1. amorphous InGaZnO4, O atom (bonded to 3 In and 1 Zn; 3.18 Å from the defect) at an O vacancy holding two H (charge 0; as two H on metals; the missing O was bonded to 1 Ga and 3 Zn; nearest metals Zn at 1.7 Å, Zn at 1.9 Å, Zn at 2.5 Å, Ga at 3.1 Å and In at 3.4 Å): r2SCAN (remark: such values missed their lab check; a learned potential made the glass) quadrupole coupling C_Q of ¹⁷O -3.19 MHz, field-gradient asymmetry η 0.29